- vinyltrimethylsilane adsorbed on bare Cu(111), 1.14 intact molecules per nm²: r2SCAN+rVV10 min. d(C–Cu), adsorbate C to surface Cu 2.12 angstrom, largest-magnitude change in C-C bond length on adsorption (signed) 0.069 angstrom, largest change in d(Si–C) from the free to the adsorbed molecule 0.014 angstrom, largest change in d(C–H) from the free to the adsorbed molecule 0.013 angstrom